Calculated properties

K3BiSe3 (No. 198)
functional: r2SCAN+rVV10
distance to the next valence band: 0.00 eV